First-principles data

Pb2Sb2O4ICl (Amm2)
functional: AM05
ΔEf: -1.18 eV/atom

Ca2Pt3Cu (R-3m), manganese dopant on a copper site (Mn_Cu), substitution level 1/4
functional: r2SCAN+rVV10
substitution energy: -0.49 eV

LaBi3Fe4O12 (Pm)
functional: r2SCAN
calculated electronic gap between occupied and empty levels: 0.172 eV

Al3GaO4 (C2)
functional: r2SCAN
mean atomic volume: 12.8 Å^3/atom

VCr3 (P4/mmm), neutral interstitial oxygen atom (O_i), calculated in a cell of 32 atoms
functional: PBEsol
DOS within ~0.4 eV of EF: 0.664 states/eV per atom

β-CoGa, sodium dopant on a gallium site (Na_Ga), substitution level 1/16
functional: r2SCAN
substitution energy: 2.06 eV

Cr12SnSi3 (Fm-3)
functional: PBEsol
compression modulus: 249 GPa

RuNi4Si10 (R-3m)
functional: OFR2
DOS within ~0.4 eV of EF: 0.267 states/eV per atom

MgHgS2 (Cm)
functional: PET-MAD-S 1.6 (machine-learned potential)
ΔEf: -0.94 eV/atom

Sr2AgBi (Fm-3m), (110) surface, 8.4 Å film
functional: r2SCAN+D4
remark: doubtful
work function Φ: 2.93 eV

Ba2UMnS2O4 (I4/mmm)
functional: PBEsol
remark: doubtful: the cell and its end members may not have kept one structure
enthalpy of mixing ΔH_mix from the Fm-3m end members Ba2UMnO6 and Ba2UMnS6: 59.74 meV atom⁻¹

Cs6RbKAu4P4 (Cm)
functional: PBEsol
longitudinal wave speed cL in a polycrystal: 2.222 km s⁻¹
S-wave velocity of the polycrystalline material: 1.090 km s⁻¹
Debye temperature ΘD from the average sound velocity: 114.4 K

Co3NiCu3 (Imm2)
functional: EAM (force field)
mean atomic volume: 11.4 Å^3/atom

Hf5RhSb2 (I4/mcm), (100) facet, thickness t = 10.9 Å
functional: r2SCAN
calculated Eg: 0.00 eV

IrRhIn2 (Fm-3m), (110) facet, thickness t = 6.8 Å
functional: HSE06
calculated Eg: 0.00 eV

IrAl3 (P63/mmc), Bi substituting for Ir, 5.56% Bi
functional: rev-vdW-DF2
DOS within ~0.4 eV of EF: 0.245 states/eV per atom